First-principles data

[SevenNet-l3i5 (machine-learned potential)] Ca₃Ir₂Ge₄ [C2/m]: E_f = -0.66 eV/atom
[rev-vdW-DF2] In₂Al₃GaSe₆ [Cm]: E_f = -0.61 eV/atom
[DFT (LDA)] W₂MoCo₃ [Pmm2] (remark: doubtful: it includes the strain energy of another functional's geometry): E_f = 0.09 eV/atom
[DFT-PBEsol] TiNb5Ni6 [Immm]: E_f = -0.21 eV/atom
[DFT-HSE06] Ti3W4 [Fmm2] (remark: doubtful: it includes the strain energy of another functional's geometry): E_f = 0.05 eV/atom
[DFT-HSE06] La₂Y₂Ge₂O [I4/mmm] (remark: doubtful: it includes the strain energy of another functional's geometry): E_f = -1.54 eV/atom
[vdW-DF2] TiMnSe4 [C2/m], sheet, 1 layer (remark: doubtful: it includes the strain energy of another functional's geometry): E_f = -0.67 eV/atom
[mBEEF] TeAsCl [P63mc] (remark: doubtful: it includes the strain energy of another functional's geometry): E_f = -0.36 eV/atom
[mBEEF] YZrPSe [R3m] (remark: doubtful: it includes the strain energy of another functional's geometry): E_f = -1.63 eV/atom
[DFT (LDA)] SrCaCu4O6 [Pmm2] (remark: doubtful: it includes the strain energy of another functional's geometry): E_f = -1.61 eV/atom
[OFR2] Zr2TiRe8Al [P3m1] (remark: doubtful: it includes the strain energy of another functional's geometry): E_f = -0.25 eV/atom
[DFT-PBEsol] CaTi2N3 [Immm]: E_f = -1.67 eV/atom
[DFT-PBEsol] Mg₆SSe₅ [C2/m]: E_f = -1.30 eV/atom
[rVV10] Hf₃Zr₂S₆Te₄ [Cm]: E_f = -1.31 eV/atom
[DFT-PBEsol] Cd₃Zn₃S₄Se₂ [Cm]: E_f = -0.68 eV/atom
[DFT-PBEsol] Cd₂HgSe₂Te [Imm2]: E_f = -0.39 eV/atom